Computed values

r2SCAN run on TaAs [I41md], (112) surface finished: specific surface energy = 2.01 J m⁻²
r2SCAN run on Rb2LiScF6 [Fm-3m, no. 225] finished: mean atomic volume = 14.3 Å³ per atom